DFT results

Crystal; Space group; Case; Method; Remark; Result; measured
LiZnSeH; R-3m; -; DFT-LDA; doubtful: it relaxed to a cell whose proportions differ from the given one's by over 8%; hole mass (harmonic mean over directions) 0.468 m_e; -
Se2Cl; C2/m; -; evGW0@r2SCAN; -; calculated smallest direct gap 1.937 eV; -
Pb3HgSSe3; Pm; -; HSE06 hybrid DFT; -; "onset of strong absorption (10 per μm) 2.355 eV; reflectance at 589 nm 30.27 %; refractive index at 589 nm 3.398; extinction coefficient at 589 nm 0.387; refractive index at 193 nm 1.310; extinction coefficient at 193 nm 1.737"; -
CoPdPt6Ge4; Pm; -; rev-vdW-DF2; -; density of states within about 0.4 eV of the Fermi level 0.352 states/eV per atom; -
wurtzite-stannite MgCu2SiSe4; -; -; DD-r2SCANH; -; calculated band gap 2.18 eV; -
RbTaCl6; Cmme; at a pressure of 2.5 GPa; r2SCAN+D3(BJ); doubtful; mean electron effective mass 2.03 electron masses; -
alpha-B; -; -; HSE06 hybrid DFT; -; calculated band gap 2.11 eV; B (phase not stated): band gap 1.55 eV (298 K)
Cd2Pb2Sb3P; C2; -; r2SCAN meta-GGA; -; calculated band gap 0.00 eV; -